Calculations on PbHfSr2O6 (space group P4/mmm, #123) with PBEsol yield a mean electron effective mass of 0.29 m_e.
Calculations on WTaN2 (space group Pmm2, #25) with WC yield a density of states within about 0.4 eV of the Fermi level of 0.384 states/eV per atom.
With r2SCAN, we obtain for GaLaSb2 (space group C222_1, #20) (remark: doubtful) a density of states within about 0.2 eV of the Fermi level of 0.199 states/eV per atom.
With PET-OMat-S (machine-learned potential), we obtain for MoCoGe2 (space group P2_1, #4) a volume of 14.3 Å³/atom.
With PET-OMat-S (machine-learned potential), we obtain for AgAu4 (space group R-3m, #166) a formation energy of -0.03 eV/atom.
With PBE+D3(BJ), we obtain for a sheet of Sn2Hf2S3Se5 (space group Cm, #8) (1 layer) (remark: doubtful) an electron affinity of 5.12 eV.
Calculations on Pb3S2Se (space group P-3m1) with PET-OMat-S (machine-learned potential) yield an elastic constant C44 of 39.33 GPa, a Poisson's ratio (Hill average) of 0.278, a longitudinal speed of sound in a polycrystal of 3.287 km/s, a transverse speed of sound in a polycrystal of 1.823 km/s and an elastic Debye temperature of 199.1 K.
Experimentally, NbYO4 (C2/c) has a density of 5.52 g/cm³. Calculations on NbYO4 (space group P2_1, #4) with PBEsol yield a lattice constant a of 5.162 Å, a lattice constant b of 5.179 Å, a lattice constant c of 5.335 Å, a density of 5.780 g/cm³, a mean distance to the nearest neighbour of 2.016 Å and a β of the conventional cell of 98.05 °.